When B at the Σ9 (221)[1-10] symmetric tilt grain boundary in bcc W (1.11 solute atoms per nm²) is calculated with r2SCAN (remark: this method missed its lab check), the segregation energy from its most stable site in bulk W (negative if bound) (most stable site) is -3.47 eV.